Calculated properties

MACE-MPA-0 (machine-learned potential) predicts that Ca2ZnO3 [P-3m1] has a lowest optical phonon at the zone centre (negative if imaginary) of 87.22 cm⁻¹.